| compound | symmetry | case | functional | remark | result |
|---|---|---|---|---|---|
| zinc blende Al0.75Sc0.25N doped with 8.33% B on the cation sites | - | zero external stress, random alloy modelled by one Al32Sc12B4N48 SQS | r2SCAN+rVV10 | - | effective coordination number of Al 4.0; mean bond length of Al 1.902 Å; effective coordination number of Sc 4.0; mean bond length of Sc 2.067 Å; effective coordination number of B 3.2; mean bond length of B 1.547 Å |
| bare W(110) | - | O atom (bonded to C; one of 3 alike) of intact adsorbed Mo(CO)6, coverage 0.88 per nm² | r2SCAN ΔSCF on r2SCAN+rVV10 geometries | its lab check passed, but had no case like this; at best metastable, as a reacted form is lower; a charge-transfer final state, so the main line may lie higher | core-level O 1s binding energy (from the Fermi level, calibrated to one measured line) 532.82 eV |
| NiSi | Pnma | H trapped at a vacancy of Si | RPBE on rescaled r2SCAN geometries | not checked against measurements | log10 of the vacancies per host atom needed to trap half of the H (100 °C) -15.3; log10 of the vacancies per host atom needed to trap half of the H (400 °C) -8.6; log10 of the vacancies per host atom needed to trap half of the H (800 °C) -5.5 |
| Cu on N's site in free-standing monolayer h-BN | - | - | dielectric-dependent range-separated hybrid r2SCAN | the conduction band edge is a weakly bound state; such values missed their lab check | transition level below conduction band (+2/+1) 7.23 eV; transition level below conduction band (+1/0) 4.87 eV; transition level below conduction band (0/-1) 1.46 eV |
| reaction MoCp(CO)2(NO)* → MoCp(CO)2* + NO* on Mo(110) precovered with 1.1 (Cp) per nm² | - | in-plane cell area 1.75 nm² | harmonic transition-state theory on r2SCAN+rVV10//rev-vdW-DF2 | the same calculation in rev-vdW-DF2 missed its lab check on clean surfaces' barriers; only an estimate, as no saddle converged; may be too fast, as any rise to the separated fragments isn't counted | log10 of the reaction probability per collision from the gas (300 °C, if the layer doesn't block it) 0.0 |
| amorphous SiO2 surface at a coverage of 4.1 OH per nm² | - | C atom (in a molecule with no bond to the surface; bonded to 2 H, N and C; one of 2 alike) of intact adsorbed trimethyl(pyrrolidino)silane, surface coverage 0.69 nm⁻² | r2SCAN ΔSCF on r2SCAN+rVV10 geometries | not checked against measurements; one small patch, and a learned potential made the glass; the surface is metastable, as it has a lower form; at best metastable, as a reacted form is lower | core-level C 1s binding-energy shift (relative to C bonded to 2 H, N and C in gaseous SiMe3(NC4H8)) 0.05 eV; initial-state part of the C 1s shift (relative to C bonded to 2 H, N and C in gaseous SiMe3(NC4H8)) 0.85 eV; final-state (screening) part of the C 1s shift (relative to C bonded to 2 H, N and C in gaseous SiMe3(NC4H8)) -0.80 eV |
| hydroxylated m-ZrO2(-111) (4.5 bridging OH nm⁻²) | - | reaction O-H* + SiCl4 → O-SiCl3* + HCl (first ligand exchange), A = 1.33 nm² per surface cell | rev-vdW-DF2//r2SCAN+rVV10 | not checked against measurements | adsorption energy before reaction (negative if bound) -1.57 eV; reaction energy (from the separated reactants to the separated products) -0.99 eV; reaction energy (from the separated reactants to the separated products, at the best site found) -1.06 eV |
| V_O + 2 F near the a-HfO2/a-In2O3 interface | - | d_int = 1.3 Å (in a-In2O3, from interface #1) | DFT (r2SCAN) | one site in one model; shallow levels aren't counted | stable charge across the gap of amorphous In2O3 0.00 e |
| AlF3 on Rh(211) | - | - | detailed balance with unit sticking on rev-vdW-DF2 | this method missed its lab check on binding energies | log10 of the desorption rate constant in s⁻¹ (200 °C) -1.5; log10 of the desorption rate constant in s⁻¹ (300 °C) 1.5; log10 of the desorption rate constant in s⁻¹ (400 °C) 3.6 |
| gaseous LaCl2(NEtMe) | - | - | PBE0-D3(BJ) | - | La-Cl distance (centre to ligand) 2.624 Å; La-N distance (centre to ligand) 2.203 Å; intrinsic atomic orbital charge on the central La 1.16 e; Bader charge on the central La 2.06 e |
| H2S on clean Ta(110) | - | undissociated, 0.81 molecules/nm² | r2SCAN+rVV10 | this method missed its lab check; at best metastable, as a reacted form is lower in r2SCAN+rVV10 | adsorption energy (negative if bound) -1.37 eV |
| aqueous cleavage of the Al-O bond of Al(OH)2(H2O)-OSi(OH)3 (a cluster model of a silicate of Al) by oxalic acid | - | plus 3 explicit H2O, etchant conc. 1 M, route beginning with attachment of the incoming group to the metal | r2SCAN-D4/SMD//B3LYP-D4 | this method missed its lab check; includes the metal's uptake of water; the metal may hold too few waters; forms with a further bridge, which can be much lower, were left out | Gibbs energy of the reactant complex relative to the separated reactants (25 °C) -23.7 kJ/mol; Gibbs energy of the first transition state relative to the separated reactants (Al-O forms, 25 °C) -4.1 kJ/mol; Gibbs energy of the first intermediate relative to the separated reactants (with the bond whole and a new group other than water on the metal, 25 °C) -53.5 kJ/mol; Gibbs energy of the second transition state relative to the separated reactants (Al-O forms, 25 °C) -27.9 kJ/mol; Gibbs energy of the second intermediate relative to the separated reactants (with the bond whole and a new group other than water on the metal, 25 °C) -96.5 kJ/mol; Gibbs energy of the third transition state relative to the separated reactants (H transfer, 25 °C) -60.9 kJ/mol |
| clean α-Al2O3(0001) | - | F atom (bonded to C, and to Al of the surface) of intact adsorbed CF3COOH, surface coverage 0.73 nm⁻² | PBEsol ΔSCF on r2SCAN+rVV10 geometries | not checked against measurements; at best metastable, as a reacted form is lower; a bond of the surface opens | core-level F 1s binding-energy shift (relative to F bonded to C in gaseous CF3COOH) -1.32 eV |
| single gas-phase pair of neutral O and Zn atoms | - | collision: head-on, energy: CM frame, electronic state: lowest found | scalar-relativistic r2SCAN | not checked against measurements | distance of closest approach (at 1 eV) 1.367 Å; distance of closest approach (at 3 eV) 1.298 Å; distance of closest approach (at 10 eV) 1.164 Å; distance of closest approach (at 30 eV) 0.993 Å; distance of closest approach (at 100 eV) 0.768 Å; distance of closest approach (at 300 eV) 0.568 Å |
| a-HfO2 with a surface OH coverage of 6.7 per nm² | - | reaction O-H* + Ru(EtCp)2 → O-Ru(EtCp)* + EtCpH (Ru(EtCp)2 = bis(ethylcyclopentadienyl)ruthenium) at a full inhibitor layer of acetylacetone (enol) (bound by Hacac + OH* → C5H7O2* + H2O; 3.3 per nm²), less one molecule per cell,, lateral cell area 1.19 nm², under 10 Pa of gas | transition-state theory on r2SCAN+rVV10 | not checked against measurements; a higher saddle may lie on the way; crowded by its periodic images; from a constrained structure, not a true saddle; one patch of a glass that a learned potential made; with estimated vibrations | Arrhenius activation energy of the reaction from the adsorbed state (250 °C) 3.02 eV; log10 of the prefactor of the reaction from the adsorbed state in s⁻¹ (250 °C) 12.5; log10 of the rate constant of the reaction from the adsorbed state in s⁻¹ (250 °C) -16.6 |
| low-density non-crystalline InGaZnO4 (mass density 5.53 g/cm³) | - | O atom (bonded to 1 In, 1 Ga and 1 Zn; 3.58 Å from the defect) at an O vacancy (charge 0; the missing O was bonded to 2 In and 2 Ga; nearest metals Ga at 1.7 Å, In at 1.8 Å, In at 2.4 Å, Ga at 2.5 Å and In at 3.3 Å) | HSE06 on r2SCAN geometries | such values missed their lab check; a learned potential made the glass | quadrupole coupling C_Q of ¹⁷O 5.16 MHz |
| otherwise H-capped (2×2) AlN(0001) bearing adatoms of nitrogen | - | reaction C2H5* → C2H5(g) (desorption of a radical) at a surface N adatom, neighbouring Al atom carrying H, lateral cell area 1.00 nm² | r2SCAN+rVV10 | - | length of the N-C bond before it breaks 1.48 Å |
| W substituting for Si at the coincidence interface of tetragonal WSi2(110) with Si-terminated 3C-SiC(111) | - | antisite occupying an Si site 1.2 Å from the interface plane, one per 0.71 nm², surface cells matched 4:9, rotated by 0.2°, SiC strained -1.7% and -2.5% | DFT (r2SCAN) | not checked against measurements; an idealized interface, with no sites tried inside the SiC | segregation energy from a substitutional site in bulk WSi2 (negative if bound) -3.29 eV |
| gas-phase protolysis Ni(tmeda)Cl2 + HCOOH → Ni(tmeda)(HCOO)Cl + HCl | - | tmeda: tetramethylethylenediamine | r2SCAN-D4//ωB97X-D3(BJ) | the same calculation in ωB97M-V missed its lab check on activation energies; the saddle lies below the separated products | activation enthalpy at 298 K (from separated reactants, triplet path) -0.8 kJ/mol |
| amorphous mixed oxide of indium, gallium and zinc in the atomic proportions 4:2:3 | - | O atom (bonded to 1 Ga and 3 Zn at 1.90 to 2.14 Å), defect-free, melt-quenched sample 1 | HSE06 on r2SCAN geometries | such values missed their lab check; a learned potential made the glass | quadrupole coupling C_Q of ¹⁷O 3.72 MHz |
| second transition state in the aqueous cleavage of the Si-N bond of Si(NH2)3-NHSi(NH2)3 (a cluster model of silicon nitride) by water | - | 3 further explicit waters, in pure water, associative path; at this point: 2 H transfers | ωB97M-V/SMD//B3LYP-D4 | - | Si-N Wiberg bond order (bond to the leaving group) 0.52; intrinsic atomic orbital charge on the central Si 1.70 e; intrinsic atomic orbital charge on the leaving N -1.04 e |
| SiO2/Si(001) | - | O atom (bonded to 2 Si at 1.63 Å with an angle of 130°; 3.1 Å from the defect's centre; 2.9 Å into the amorphous SiO2 from the interface) at a Si dangling bond (backed by three Si, a model of the Pb1 centre) with added NH2 (charge 0; 0.6 Å into the amorphous SiO2 from the interface) in a stack | PBEsol ΔSCF on HSE06 geometries | atoms' shifts narrowly missed their lab check; one small model of the interface | core-level O 1s binding-energy shift (relative to the same atom without the defect) 0.10 eV; initial-state part of the O 1s shift (relative to the same atom without the defect) 0.17 eV; final-state (screening) part of the O 1s shift (relative to the same atom without the defect) -0.07 eV |
| gas-phase ion-pair dissociation e⁻ + RhOCl → RhCl⁺ + O⁻ + e⁻ | - | - | r2SCAN-D4//ωB97X-D3(BJ) | not checked against measurements | thermochemical threshold energy at 0 K 11.61 eV |
| lanthanum-doped wurtzite AlN, 8.33% of cation sites, column-ordered along the c direction | - | supercell of Al44La4N48, σ_ij = 0 for all components | DFT (r2SCAN) | not checked against measurements | lattice constant a 3.173 Å; lattice constant c 5.108 Å |
| C2H4* → 2 CH2* on Si-terminated Mo3Si(110) | - | - | rev-vdW-DF2 | - | C-C distance in the transition state (breaking bond) 2.06 Å; magnitude of the transition state's imaginary frequency (rigid slab) 471 cm-1; net Bader charge on the adsorbate in the transition state -1.32 e; zero-point correction to the forward barrier -0.07 eV |
| interstitial Ge in organosilicate glass (SiCOH) with a CH3/Si ratio of 2/3 | - | mean of per-cell minimum-energy sites | HSE06 on r2SCAN geometries | not checked against measurements; the glass is a bond-switching model | transition level above valence band (+2/+1) 2.40 eV; transition level above valence band (+1/0) 2.45 eV |
| an isolated pair of neutral He and Te atoms | - | lowest electronic state found, head-on collision, by centre-of-mass energy | scalar-relativistic ωB97M-V | not checked against measurements | distance of closest approach (at 1000 eV) 0.2873 Å; distance of closest approach (at 3000 eV) 0.1642 Å |
| gaseous ZnCl(OPh) | - | name: chloro(phenoxo)zinc | ωB97X-D3(BJ) | - | Zn-Cl distance 2.080 Å; Zn-O distance 1.782 Å; Cl-Zn-O angle 176 degrees |
| cubic cobalt disilicide | Fm-3m, No. 225 | CaF2 prototype, biaxial strain ε_xx = ε_yy > 0 with σ_zz = 0, z normal to (100) | DFT (PBEsol) | past the first instability in r2SCAN | mean in-plane true stress (at 14% biaxial strain) 27.1 GPa; mean in-plane true stress (at 16% biaxial strain) 29.1 GPa; mean in-plane true stress (at 18% biaxial strain) 30.6 GPa; mean in-plane true stress (at 20% biaxial strain) 31.7 GPa; mean in-plane true stress (at 22% biaxial strain) 32.4 GPa; mean in-plane true stress (at 24% biaxial strain) 32.7 GPa |
| polar Pca2₁ HfO2 with anion-site N at 6.25% and charge-compensating O vacancies at 3.12% of the O sites | - | at zero stress, Hf32O58N4 supercell without domain walls, tensor axes: 1 long axis, 3 along P (P = 0 in fluorite) | r2SCAN+rVV10 | not checked against measurements | piezoelectric constant e33 -0.41 C/m²; piezoelectric constant e31 -0.42 C/m²; piezoelectric constant e32 -0.94 C/m²; piezoelectric constant e15 -0.06 C/m²; piezoelectric constant e24 0.94 C/m² |
| dissociation of BH2N(C(CH3)(NCH(CH3)2))(CH(CH3)2)* into iPr-amd* and BH2* on the Co(0001) surface | - | iPr-amd: N,N'-diisopropylacetamidinate | optB88-vdW//rev-vdW-DF2 | not checked against measurements | reaction energy (each species adsorbed separately) 0.70 eV |
| CH3OH_ads → CH3O_ads + H_ads on silicon-terminated tetragonal WSi2(112) | - | - | optB88-vdW//rev-vdW-DF2 | the same calculation in rev-vdW-DF2 missed its lab check | activation barrier from the adsorbed reactant 0.42 eV; energy of the transition state relative to the gas-phase reactant -0.30 eV |